Calculated properties

DFT-r2SCAN predicts that an O atom (bonded to 1 Ga and 2 Zn; 2.81 Å from the defect) at an O vacancy (charge +2; the missing O was bonded to 2 Ga and 1 Zn; nearest metals Ga at 1.8 Å, Zn at 2.0 Å, Ga at 2.7 Å, Zn at 3.0 Å and Zn at 3.5 Å) in amorphous InGaZnO_x (In/Ga/Zn molar ratio 1/3/6) (remark: not checked against measurements; a learned potential made the glass; includes a lasting rearrangement of the glass; without the cell's charged background, about 0.2 eV higher per unit of positive charge; with the core hole its sign may differ) has an initial-state contribution to the O 1s binding energy shift from the average over O atoms in the defect-free film of 0.03 eV and a defect-induced initial-state shift in the O 1s binding energy of the same atom of 0.11 eV.

ωB97M-V//ωB97X-D3(BJ) gives the bimolecular gas-phase abstraction step CH3 + IrH(CO)4 → CH4 + Ir(CO)4 an Eckart tunneling correction factor for the highest transition state at 100 °C of 1, an Eckart tunneling correction factor for the highest transition state at 200 °C of 1, an Eckart tunneling correction factor for the highest transition state at 300 °C of 1 and an Eckart tunneling correction factor for the highest transition state at 400 °C of 1.

RPBE//rev-vdW-DF2 gives TaSi2(s) formation via TaF5(g) + 13/2 Si2H6(g) → TaSi2(s) + 5/4 SiF4(g) + 39/4 SiH4(g) (remark: this method missed its lab check, putting depositions too far uphill) a ZPE-uncorrected reaction energy (electronic energies only) of -2.66 eV, a Δ_rG at 200 °C, p_i = 1 bar for every gas of -4.04 eV, a Δ_rG at 300 °C, p_i = 1 bar for every gas of -4.30 eV and a Δ_rG at 400 °C, p_i = 1 bar for every gas of -4.53 eV.

DD-PBE0 gives an O vacancy holding one H in amorphous In-Ga-Zn oxide (In:Ga:Zn = 1:1:4) (mean over sites) (remark: a learned potential made the glass; not checked against measurements) a reaction energy (eV/H) for vacancy filling from gaseous H2, empty q = 0, filled q = +1, Fermi level pinned at the CBM, negative = favorable of 0.06 eV and a reaction energy (eV/H) for vacancy filling from gaseous H2, empty q = +2, filled q = +1, Fermi level pinned at the CBM, negative = favorable of -1.17 eV.

CCSD(T)//ωB97X-D3(BJ) gives IrF(NH2)(g) dissociating to IrF(g) and NH2(g) (remark: not checked against measurements; includes a large, rough spin-orbit shift; a ground state's spin is unsure) an energy required to break the bond at T = 0 K of 3.84 eV.

PBEsol+SOC + a Boltzmann-Landauer line model predicts that a polycrystalline C11b WSi2 interconnect line with a 1 nm nonconducting liner (2:1 depth:width trench, 295 K, diffuse surface scattering, grain length = wire width) (remark: not checked against measurements; some of the line model's inputs missed their lab checks; the grain boundaries' resistance may depend on the cell; the grain boundaries' resistance may not be converged; another form of a grain boundary would change it) has a resistance per length, 8 nm wide trench of 39300 Ω/μm, a resistance per length, 10 nm wide trench of 17700 Ω/μm, a resistance per length, 15 nm wide trench of 4530 Ω/μm, a resistance per length, 20 nm wide trench of 1800 Ω/μm, a resistance per length, 50 nm wide trench of 115 Ω/μm and a resistance per length, 12 nm wide trench of 9470 Ω/μm.

r²SCAN+rVV10//rev-vdW-DF2 predicts that adsorbed CH3 on the (111) surface of copper (simulation cell of 0.9 nm² in the surface plane) has a coverage-averaged adsorption energy at 8.9/nm², per adsorbate, negative when stable of -1.51 eV and a coverage-averaged adsorption energy at 10.0/nm², per adsorbate, negative when stable of -1.43 eV.

transition-state theory on RPBE//r²SCAN+rVV10 predicts that the reaction SiH4(g) → SiH3* + H* (dissociative adsorption) at two neighbouring rebonded atoms at a step's foot (bare Si and bare Si) on stepped silicon (001)-(2×1) surface, rebonded SB edge structure, all other surface sites capped by H (4.73 nm² slab cell) (remark: r2SCAN+rVV10 missed its lab check on barriers) has a log10(rate/s⁻¹) per free site from the gas at 1 Torr, 400 °C of 3.0, a log10(rate/s⁻¹) per free site from the gas at 1 Torr, 600 °C of 3.3, a log10(rate/s⁻¹) per free site from the gas at 1 Torr, 800 °C of 3.5 and a log10(rate/s⁻¹) per free site from the gas at 1 Torr, 1000 °C of 3.7.

DD-RSH-CAM gives rhenium replacing silicon in 4H-SiC (2b site, CN = 4 (C), d_avg = 1.89 Å) (remark: spin-orbit coupling matters here, and is left out; less sure for a partly filled d or f shell) an E(0/+) - E_VBM of 2.08 eV, an E_CBM - E(0/+) of 1.26 eV, an E(-/0) - E_VBM of 2.73 eV and an E_CBM - E(-/0) of 0.61 eV.

HSE06//r²SCAN+rVV10 gives F-modified alpha-Al2O3(0001) carrying 15.3 bridging F per nm², after each of 2.9 O per nm² was replaced by 2 F (lateral cell area of 1.37 nm²) (remark: a rebuilt layer, which a real surface needn't reach) a slab VBM vs. vacuum of -10.68 eV and a lowest empty electronic level of the slab, measured from vacuum of -2.59 eV.

transition-state theory on ωB97M-V//r²SCAN+rVV10 predicts that HfCl4 adsorbed on a full inhibitor layer of bis(dimethylamino)dimethylsilane (bound by SiMe2(NMe2)2 + H* → SiC4H12N* + C2H7N; 2.1 per nm²), less one molecule per cell, on amorphous SiO2 surface bearing 4.1 OH groups per nm² (surface cell area 1.45 nm², p = 10 Pa) (remark: not checked against measurements; one patch of a glass that a learned potential made; the reference layer relaxed to a lower form; the slab has a lower form; with estimated vibrations) has a log10(equilibrium coverage) of the molecularly adsorbed species at 250 °C, as a fraction of sites and with reactions neglected of -0.5.

r²SCAN ΔSCF on HSE06 geometries predicts that a Si atom (bonded to 4 Si at 2.33 to 2.44 Å; 1.3 Å from the defect's centre; 1.5 Å into the Si from the interface) at an O vacancy (charge 0; 0.9 Å into the Si from the interface) in a stack of model structure 2 for the SiO2-on-Si(001) system (remark: atoms' shifts narrowly missed their lab check; one small model of the interface; the frozen core made Si's shifts 12% too large in test molecules) has a Si 2p chemical shift relative to the same atom in the absence of the defect of -0.81 eV.

PBE0-D3(BJ)//ωB97X-D3(BJ) gives the gas-phase dissociative electron attachment e⁻ + Si(O)HMe → Si(O)H⁻ + CH3 (remark: not checked against measurements) a reaction threshold energy from thermochemistry at 0 K of 1.61 eV.

LAK gives YCuAl in P-62m (r2SCAN structure) a ⟨v_F⟩ of 4.55 ×10⁵ m/s.

RPBE//rev-vdW-DF2 predicts that the reaction cyclo[C(CH2CH3)CH2CH2CHCHCH]* → cyclo[C(CH2CH3)CH2CHCHCHCH]* + H* on Ru(0001) has an activation energy from the adsorbed reactant of 0.21 eV and an energy of the activated complex relative to the reactant in the gas phase of -0.19 eV.

PBE0-D3(BJ)//ωB97X-D3(BJ) gives the dissociative (e,2e) ionization of gas-phase SnF2(NH2) to NH2⁺ and neutral SnF2 (remark: not checked against measurements) a reaction threshold energy from thermochemistry at 0 K of 12.18 eV.

ωB97M-V//ωB97X-D3(BJ) gives dissociative ionization of gaseous Ir(N2) by electron impact yielding Ir⁺ + N2 + 2 e⁻ (remark: not checked against measurements; a ground state's spin is unsure) a reaction threshold energy from thermochemistry at 0 K of 9.68 eV.

ωB97X-D3(BJ) predicts that gaseous TiCl4(OH2)⁺ (doublet, cation of: aquatetrachlorotitanium) has a Hirshfeld charge q(Ti) of 0.47 e, a minimum Hirshfeld charge on a single Cl atom of -0.01 e, a most positive chlorine Hirshfeld atomic charge of 0.12 e, a Hirshfeld charge on the aqua ligand of 0.34 e, an integrated spin density on the Ti atom (Hirshfeld partitioning) of 0.00 and a minimum Hirshfeld spin population on any Cl atom of 0.00.

HSE06 on r²SCAN+rVV10 geometries predicts that antipolar orthorhombic (Pbca) Hf0.5Zr0.5O2 with Er on 6.25% of the cation sites and compensating vacancies on 1.56% of the O sites (stress-free, one quasi-random Hf15Zr15Er2O63 cell) (remark: not checked against measurements) has a total energy difference with respect to the polar Pca2_1 polymorph of -6.7 meV per formula unit.

PBE0-D3(BJ) gives gaseous Fe(CO)4 (remark: a ground state's spin is unsure) an E(S=0) − E(S=1) of 39.7 kJ/mol.

HSE06 ΔSCF on r²SCAN geometries predicts that an In atom (with a share of the trapped electrons; neighbours O at 2.13, 2.14 and 2.53 Å; nearest metal Ga at 2.77 Å; 3.12 Å from the defect) at interstitial H (charge -1; as a hydroxyl; nearest metals Ga at 2.4 Å, Zn at 2.5 Å, In at 3.1 Å, Ga at 3.4 Å and Zn at 3.6 Å) in low-density a-InGaZnO4 (ρ = 5.53 g/cm³) (remark: not checked against measurements; a learned potential made the glass; metals trap two of the electrons, and in HSE06 such forms are almost never as stable as charge +1; includes a lasting rearrangement of the glass; without the cell's charged background, about 0.2 eV higher per unit of positive charge) has a XPS chemical shift ΔE_b of the In 3d level relative to its mean in the defect-free film of -0.21 eV.

DFT-r2SCAN predicts that Si on C's site in V2AlC in P63/mmc (remark: not checked against measurements) has a Si impurity formation energy, referenced to bulk Si and diamond of 4.21 eV.

DFT-r2SCAN predicts that Co replacing Al at the (211) twin in θ CuAl2 (one solute per 0.74 nm² of boundary area) (remark: not checked against measurements) has a Δ(2γ_int) per solute atom in the Rice-Wang model, solute in the as-cleaved position (negative = embrittling) of 2.31 eV, a work of separation with solute minus that without, per area (solute not moved to another surface site after cleavage) of 0.50 J/m2 and an as-cleaved fracture-surface segregation energy relative to substitutional solute in bulk CuAl2 (negative = attractive) of 1.55 eV.

ωB97M-V//ωB97X-D3(BJ) gives the I⁻ + Zr channel in DEA to gaseous ZrI (remark: not checked against measurements; a ground state's spin is unsure; an atom's spin-orbit lowering may be too small) a reaction threshold energy from thermochemistry at 0 K of 0.19 eV.

DFT (LDA) predicts that a perovskite (SrTiO3)_8 cell with Mg occupying 1 and Ta occupying 2 of the Ti positions (lowest-energy config. found, stress = 0, SG P4, pseudocubic a ≤ b ≤ c) (remark: not checked against measurements) has a unit cell parameter a of 3.869 Å, a b of 3.869 Å, a lattice parameter c of 3.930 Å, a V_cell/Z of 58.83 Å3 and an average bond angle at anions shared by neighboring octahedra of 169.4 degrees.

HSE06 on r²SCAN geometries predicts that an O atom (bonded to 1 In and 2 Ga at 1.85 to 2.13 Å) (the 2nd highest in coupling of 3 such) in amorphous indium gallium oxide with an atomic In:Ga ratio of 1:5 (quenched structure 2, no defects) (remark: such values missed their lab check; a learned potential made the glass) has a ¹⁷O quadrupole coupling constant (C_Q) of 5.88 MHz.

LAK on r²SCAN geometries gives an O atom (bonded to 1 Ga and 3 Zn at 1.95 to 2.07 Å) in amorphous InGaZnO_x (In/Ga/Zn molar ratio 1/1/2) (quenched structure 2, no defects) (remark: such values missed their lab check; a learned potential made the glass; the sign means little, as η is near 1) a ¹⁷O quadrupole coupling constant (C_Q) of 1.92 MHz.

optB86b-vdW predicts that an antiparallel HfS2 homobilayer switching from AbC AcB to AbC BaC stacking by interlayer sliding (out-of-plane pressure of 4 GPa, stacking labeled bottom to top, anions in uppercase) (remark: not checked against measurements) has a lattice parameter fixed to that of the isolated monolayer of 3.612 Å, a shift in the vacuum electrostatic potential step, Δ(V_above − V_below) of -85.5 mV, a magnitude of ΔP_2D/2 on switching (out-of-plane dipole per unit area) of 0.378 pC/m, a single-layer 2D elastic constant C11 of 84.6 N/m and a single-layer 2D elastic constant C12 of 14.8 N/m.

DFT-r2SCAN predicts that an O atom (neighbours Ga at 1.86 Å (which has 3 O), Zn at 2.01 Å (4 O), Zn at 2.02 Å (4 O), Zn at 2.05 Å (4 O); 3.18 Å from the defect) at an O vacancy (charge +1; the missing O was bonded to 3 Ga; nearest metals Ga at 1.6 Å, Ga at 1.9 Å, Ga at 2.4 Å, Zn at 3.5 Å and Zn at 3.7 Å) in amorphous gallium zinc oxide with an atomic Ga:Zn ratio of 1:2 (remark: not checked against measurements; a learned potential made the glass; this form is never the stable one in HSE06) has an isotropic hyperfine interaction constant of the ¹⁷O nucleus of -44.9 MHz, a principal ¹⁷O HFCC (smallest in magnitude) of -28.4 MHz, an intermediate-magnitude principal value of the ¹⁷O hyperfine tensor of -28.7 MHz and a largest-magnitude principal value of the ¹⁷O hyperfine tensor of -77.7 MHz.

ωB97X-D3(BJ) predicts that the gas-phase formation of MoHCl3 and SiCl(CH3)3 from MoCl4 and SiH(CH3)3 via ligand exchange has a molar reaction entropy Δ_rS at T = 298 K and p = 1 bar of 11.7 J/(mol K) and a reaction zero-point energy change ΔE_ZPE of -2.4 kJ/mol.

rev-vdW-DF2 with HSE06 band edges predicts that gadolinium replacing hafnium in triclinic HfZrO4 in P-1 (ordered alloy, elemental reference states for all atomic chemical potentials) (remark: the guest's 4f shell is frozen; not checked against measurements) has a formation energy with the Fermi level at midgap of 1.31 eV and a thermodynamically stable charge state at E_F = E_VBM + E_g/2 of -1 e.

DFT-r2SCAN predicts that the (212) twin boundary in monoclinic HfO2 (remark: from thin grains and few k-points, so it can be tenths of an eV off; the two grains' band edges are offset, which narrows the gap) has an energy of the highest occupied state relative to the bulk valence-band top of -0.05 eV and a lowest empty level relative to the bulk CBM of 0.09 eV.